HfNb3 [#123]
functional: HSE06 hybrid DFT
elastic Debye temperature: 214.3 K

indium(I) selenide [#164]
functional: DFT (PBEsol)
elastic Debye temperature: 182.3 K

LaRuAs2 [R-3m]
functional: r2SCAN meta-GGA
elastic Debye temperature: 269.1 K

Sn2AlTaO6 [R-3]
functional: DFT (PBEsol)
elastic Debye temperature: 425.2 K

Sb2SnSe5 [P1]
functional: rVV10
elastic Debye temperature: 109.7 K

Pb5CdSe6 [#12]
functional: DFT (PBEsol)
elastic Debye temperature: 195.2 K

In3GaN2As2 [#35]
functional: PET-OMat-S (machine-learned potential)
elastic Debye temperature: 273.4 K

MgScCu [#107]
functional: optPBE-vdW
elastic Debye temperature: 367.9 K

MgY3N [Pmmm]
functional: HSE06 hybrid DFT
elastic Debye temperature: 343.1 K

TiMo2CN2 [P3m1]
functional: HSE06 hybrid DFT
elastic Debye temperature: 842.9 K

RbNa2CuO2 [#58]
functional: DFT (PBEsol)
elastic Debye temperature: 280.3 K

Nb5W [#12]
functional: DFT (PBEsol)
elastic Debye temperature: 240.7 K

RaBi2O6 [#162]
functional: DFT (PBEsol)
elastic Debye temperature: 251.3 K

Ba2AuCu [#160]
functional: DFT (PBEsol)
elastic Debye temperature: 116.8 K

Cs4TlI4Cl [#79]
functional: DFT (PBEsol)
elastic Debye temperature: 94.60 K

ScIn2AlN4 [#166]
functional: DFT (PBEsol)
elastic Debye temperature: 621.0 K

InGaAl2P4 [Amm2]
functional: PET-OMAD-S (machine-learned potential)
elastic Debye temperature: 392.4 K

InGa2Sb3 [#20]
functional: DFT (PBEsol)
elastic Debye temperature: 230.2 K

Li3BaSr2P3 [#155]
functional: GAM
elastic Debye temperature: 303.6 K

GaMoO4F [#129]
functional: HSE12s
elastic Debye temperature: 474.9 K

InGaAlP3 [#36]
functional: PET-MAD-S 1.6 (machine-learned potential)
elastic Debye temperature: 388.6 K

InAl2P2As [#8]
functional: PET-OMAD-S (machine-learned potential)
elastic Debye temperature: 358.6 K

Hg2Zn3S3Te2 [Cm]
functional: Stillinger-Weber (force field)
elastic Debye temperature: 229.7 K

ZnLi2SiS4 [#31]
functional: DFT (PBEsol)
elastic Debye temperature: 343.4 K

Na2YAgIBr5 [P1]
functional: MACE-MPA-0 (machine-learned potential)
elastic Debye temperature: 112.8 K

Ga4PNSb2 [#38]
functional: PET-OMat-S (machine-learned potential)
elastic Debye temperature: 260.1 K

NbGaBr6 [#148]
functional: DFT (PBEsol)
elastic Debye temperature: 147.8 K

HfPdGe [#187]
functional: DFT (PBEsol)
elastic Debye temperature: 321.0 K

NiGaSn [#216]
functional: DFT (PBEsol)
elastic Debye temperature: 300.0 K

potassium hexafluorotantalate [#166]
functional: DFT (PBEsol)
elastic Debye temperature: 135.2 K

Zr2AgAl [#123]
functional: DFT (PBEsol)
elastic Debye temperature: 334.9 K

Sb2ScAlO6 [R3m]
functional: MACE-MPA-0 (machine-learned potential)
elastic Debye temperature: 379.8 K